compound  case  theory  remark  result
wurtzite AlN  Zr–Ge defect pair (ZrAl–GeAl), charge 0, atom: Zr with 4 N at 2.01 to 2.14 Å, part of the defect  HSE06 ΔSCF on r²SCAN geometries  such values missed their lab check, which had only other elements  Zr 3d core-level binding energy shift relative to substitutional Zr on the Al site in charge state +1 -1.04 eV
amorphous ZrO2/amorphous Al2O3 heterostructure  Zr atom (bonded to 6 O at 2.07 to 2.61 Å; 2.2 Å from the defect's centre; 1.6 Å into the amorphous ZrO2 from the interface) at an O vacancy (charge +1; spin moment 1 μB; 1.8 Å into the amorphous ZrO2 from the interface) in a stack  r²SCAN ΔSCF on HSE06 geometries  atoms' shifts narrowly missed their lab check; one small model of the interface; the mean of any spin-split line  Zr 3d binding energy shift with respect to the same atom without the defect -0.97 eV
amorphous ZrO2/amorphous SiO2 heterostructure  Zr atom (bonded to 5 O at 1.93 to 2.17 Å; 2.0 Å from the defect's centre; 1.4 Å into the amorphous ZrO2 from the interface) at an O vacancy (charge +2; 0.3 Å into the amorphous ZrO2 from the interface) in a stack  PBEsol ΔSCF on HSE06 geometries  atoms' shifts narrowly missed their lab check; one small model of the interface; includes a wider rearrangement of the stack; atoms move off their sites  Zr 3d binding energy shift relative to the average inside the defect-free amorphous ZrO2 0.73 eV; Zr 3d core-level shift in the initial-state approximation, relative to the average for atoms inside the amorphous ZrO2 in the absence of the defect 0.62 eV; total minus initial-state Zr 3d BE shift, both measured from the mean line inside the amorphous ZrO2 with the defect absent 0.11 eV
orthorhombic Hf0.5Zr0.5O2(100) on amorphous SiO2  Zr atom (bonded to 6 O at 2.03 to 2.29 Å and 1 H at 2.15 Å; bonded to the added H; 1.1 Å into the orthorhombic Hf0.5Zr0.5O2 from the interface) at interstitial H (charge -1; 0.4 Å into the amorphous SiO2 from the interface) in a stack  HSE06 ΔSCF  atoms' shifts narrowly missed their lab check; one small model of the interface; the alloy is an ordered stand-in  Zr 3d binding-energy shift relative to the defect-free orthorhombic Hf0.5Zr0.5O2 mean line -0.26 eV